{"compound": "clean (100) surface of TiN", "system": "tetrakis(dimethylamido)hafnium adsorbed on a full inhibitor layer of butanal (bound by butanal → C4H7O* + ½ H2; 5.6 per nm²), less one molecule per cell,, slab cell with a surface area of 1.78 nm²", "method": "r²SCAN+rVV10", "closest Hf···H contact, Hf of the molecule to H of an inhibitor [angstrom]": 3.09, "precursor Hf height above the top non-hydrogen atom of the undisturbed layer [angstrom]": 1.8, "Bader charge of the adsorbate [e]": 0.02}
{"compound": "NH2NH on Br-precovered Mo(110) (3.6 Br/nm²)", "system": "lateral cell area: 1.12 nm²", "method": "optB88-vdW//rev-vdW-DF2", "remark": "the same calculation in rev-vdW-DF2 missed its lab check on clean surfaces", "E_form using NH3 gas and H2 gas as references [eV]": -0.22, "shift in adsorption energy vs. the clean surface (positive if weaker) [eV]": 0.18}
{"compound": "O-vacancy defect in a sandwich of Ru(0001), amorphous Al2O3 and Ru(0001)", "system": "site coordinated to 2 Al and 1 Ru, 2.1 Å from the electrode's surface plane at interface 1, 10.5×10¹³ cm⁻²", "method": "DFT (r2SCAN)", "remark": "one site in one model", "defect-to-electrode electron transfer (Bader charge analysis)": 1.17, "separation of the closest Al–Ru pair of neighbours across the vacancy [angstrom]": 2.54}
{"compound": "Y-doped wurtzite AlN (16.7% of cations replaced), dopants in full columns along [0001]", "system": "σ = 0, Al40Y8N48 supercell", "method": "hybrid DFT (HSE06)", "ε⊥^S (static, E ⊥ c)": 9.13, "clamped static relative permittivity along the c axis": 11.06}
{"compound": "Cu", "space_group": "#225", "system": "pair of substitutional tungsten (replacing copper) and interstitial nitrogen atoms, 108-site supercell, pair separation 4.10 Å, 1 common host neighbor, N coordinated by 6 Cu", "method": "DFT (r2SCAN)", "remark": "not checked against measurements", "binding energy Eb (positive values indicate an attractive interaction) [eV]": 0.054}
{"compound": "prereaction complex for gas-phase formation of Ir(CH3O)Cl2 and HCl from IrCl3 and CH3OH by protonolysis", "system": "S = 1", "method": "PW6B95-D3(BJ)//ωB97X-D3(BJ)", "remark": "not checked against measurements; strong spin-orbit coupling is left out", "enthalpy relative to the separated reactants at 298 K [kJ/mol]": -115.9}
{"compound": "aqueous [Cr(C2H3O2)(H2O)5]²⁺", "system": "octahedral, quartet, ligand bound by 1 carboxyl O; ligand, in any protonation state: acetate", "method": "B3LYP-D4/C-PCM with no outer waters", "highest vibrational wavenumber in the harmonic approximation [cm⁻¹]": 3795}
{"compound": "amorphous In-Zn oxide (In:Zn = 1:3)", "system": "In atom (bonded to 6 O; 3.86 Å from the defect) at an O vacancy holding one H (charge +1; as H on metal; the missing O was bonded to 2 In and 2 Zn; nearest metals Zn at 1.8 Å, Zn at 2.3 Å, In at 2.5 Å, In at 2.6 Å and Zn at 2.8 Å)", "method": "DFT (r2SCAN)", "remark": "such values missed their lab check, which had only other elements; a learned potential made the glass", "quadrupole coupling constant C_Q of ¹¹⁵In [MHz]": 81, "quadrupole asymmetry parameter η": 0.77}
{"compound": "amorphous gallium-zinc oxide (1:1 Ga:Zn)", "system": "O atom (bonded to 2 Ga and 1 Zn; 2.88 Å from the defect) at an O vacancy holding one H (charge -1; as H on metal; the missing O was bonded to 2 Ga and 2 Zn; nearest metals Ga at 1.5 Å, Ga at 1.6 Å, Zn at 1.9 Å, Zn at 2.4 Å and Zn at 2.9 Å)", "method": "HSE06 on r²SCAN geometries", "remark": "such values missed their lab check; a learned potential made the glass; metals trap two of the electrons, and in HSE06 such forms are almost never as stable as charge +1", "¹⁷O C_Q [MHz]": 5.73}
{"compound": "the gas-phase reaction WCl5 + Si(NH2)4 → W(NHSi(NH2)3)Cl4 + HCl", "system": "second reactant: a molecular model of an amino group; surface modeled: silicon nitride", "method": "ωB97X-D3(BJ)", "remark": "the new group bends back onto the metal, which a surface may not allow", "length of the newly formed W–N bond in the first product [angstrom]": 1.93, "Mayer bond order of the first product's new tungsten–nitrogen bond": 1.21, "Hirshfeld charge of W in the first product [e]": 0.52}
{"compound": "IrO2-capped fcc Ir(100) with a thin, melt-quenched cap", "system": "43×10¹⁸ atoms/m² layer, arithmetic mean of 2 samples, lateral supercell area 118 Å²", "method": "DFT (r2SCAN)", "remark": "a learned potential made the layer", "average adsorbate–substrate Ir–Ir bond length [angstrom]": 2.85, "mean Ir-O bond length at the interface with the substrate, added-atom bonds only [angstrom]": 2.02}
{"compound": "amorphous oxide with a metal composition of In:Ga:Zn = 3:1:2", "system": "Ga atom (bonded to 4 O; 3.66 Å from the defect) at an O vacancy holding one H (charge +1; as H on metal; the missing O was bonded to 2 In and 2 Zn; nearest metals Zn at 1.8 Å, In at 2.1 Å, In at 2.5 Å, Zn at 2.6 Å and In at 3.1 Å)", "method": "DFT (r2SCAN)", "remark": "not checked against measurements; a learned potential made the glass; without the cell's charged background, about 0.2 eV higher per unit of positive charge; with the core hole its sign may differ", "initial-state chemical shift of the Ga 1s binding energy from its mean in the defect-free film [eV]": -0.29, "Ga 1s binding energy shift without final-state effects, relative to the same atom in the absence of the defect [eV]": -0.03}
{"compound": "the gas-phase dissociative electron attachment e⁻ + CrOF4 → CrOF3⁻ + F", "method": "PBE0-D3(BJ)//ωB97X-D3(BJ)", "remark": "not checked against measurements", "thermochemical onset at 0 K [eV]": -2.37}
{"compound": "the aqueous equilibrium [Cu(H2O)6]²⁺ + C2H7NO ⇌ [Cu(C2H7NO)(H2O)4]²⁺ + 2 H2O", "system": "ligand, in any protonation state: ethanolamine", "method": "PBE0-D3(BJ)/SMD//B3LYP-D4 with no outer waters", "remark": "the same calculation in ωB97M-V/SMD missed its lab check; the method's mean absolute error on like measurements is 8.8 log units", "log K for binding at 25 °C": 11.0}
{"compound": "diamond cubic Si", "system": "substitutional copper dopant (Cu_Si), charge 0, spin 1/2, about Cs symmetry, nucleus: Si with 4 Si at 2.36 to 2.37 Å, 4.46 Å from the atom with the most spin, mean of 2 alike", "method": "PBEsol on HSE06 geometries", "remark": "not the lowest state that a search found; not HSE06's ground state; a mean over unlike nuclei or directions; may be spin-contaminated; sensitive to the k-mesh", "spin density integrated over the atom's Voronoi cell [electrons]": 0.018}
{"compound": "cluster of 4 W atoms on the bare monoclinic HfO2(-111) surface", "system": "before reaction with the surface", "method": "r²SCAN+rVV10", "remark": "this method missed its lab check", "energy of the heaped or upright form less the flat-lying form [eV]": 0.57}
{"compound": "perovskite CaTiO3 with 1 Sc for Ti and 1 Ta for Ti in 8 formula units", "system": "lowest arrangement found, stress-free, space group P1, pseudocubic axes a ≤ b ≤ c", "method": "DFT (PBEsol)", "remark": "not checked against measurements; the cell is polar, so this may be a frozen ferroelectric's response; includes local shifts around the defects", "polarization P from ionic displacements and formal charges [μC cm⁻²]": 7.3}
{"compound": "*WO2F → *WOF + *O on t-WSi2(112) (tetragonal phase, Si-terminated)", "method": "optB88-vdW//rev-vdW-DF2", "remark": "the same calculation in rev-vdW-DF2 missed its lab check; the saddle has no imaginary mode on a rigid slab; the surface itself rearranges; the barrier may be too low, as DFT didn't follow the whole path", "activation energy (Ea) relative to the adsorbed reactant state [eV]": 1.09}
{"compound": "added molybdenum atom in borosilicate glass with B:Si = 4:15", "system": "net charge 0, mean of per-cell minimum-energy sites", "method": "DD-PBE0 on r²SCAN geometries", "remark": "not checked against measurements; the glass is a bond-switching model", "solution energy relative to an isolated Mo atom [eV]": -0.04}
{"compound": "Rh2Si", "space_group": "#62", "system": "silicon on the rhodium site (Si_Rh), Rh 4c site with nearest-neighbor Si at 2.39 Å", "method": "r²SCAN + dilute-defect thermodynamics", "remark": "not checked against measurements", "effective energy of formation of the defect at low temperature, stoichiometric crystal [eV]": 2.77}
{"compound": "O at the asymmetric 60° grain boundary (-9 3 4)/(-5 -1 20) in C11b MoSi2", "system": "putative ground state, 3.32 solutes/nm²", "method": "DFT (PBEsol)", "remark": "not checked against measurements; the solute changed the boundary's structure; a lower structure may exist", "total segregation energy divided by the number of solute atoms (from the most stable site in bulk MoSi2, negative if bound) [eV]": -3.13}
{"compound": "TiCpCl2 adsorbed on Si-terminated C54-TiSi2(111)", "method": "RPBE//rev-vdW-DF2", "remark": "the same calculation in rev-vdW-DF2 missed its lab check", "ΔE_form (ref. Ti(s), CH4(g), HCl(g), H2(g)) [eV]": 3.33}
{"compound": "the fcc Rh(111) / 7.1 S atoms per nm² / fcc Rh(111) junction", "system": "listed from the bottom up, close-packed rows parallel, the two leads twinned", "method": "LAK + Landauer transport", "remark": "the same calculation in r2SCAN missed its lab check on sharp joins of pure metals; an idealized interface", "resistance-area product [fΩ m²]": 0.652, "mean electron reflectivity [%]": 59.1, "Landauer conductance per unit cross-sectional area [×10¹⁵ S/m²]": 0.9066}
{"compound": "alpha-NbPd3", "system": "single-crystalline, specularity parameter p = 0, average over crystal orientations", "method": "RPBE + a Boltzmann size-effect model", "remark": "not checked against measurements; its bulk resistivity comes from a calculation that missed its lab check", "electrical resistivity at T = 295 K for a square cross-section interconnect line with 5 nm width [micro-ohm cm]": 46.5, "electrical resistivity at T = 295 K for a square cross-section interconnect line with 10 nm width [micro-ohm cm]": 31.1, "electrical resistivity at T = 295 K for a square cross-section interconnect line with 20 nm width [micro-ohm cm]": 23.2, "electrical resistivity at T = 295 K for a square cross-section interconnect line with 50 nm width [micro-ohm cm]": 18.5}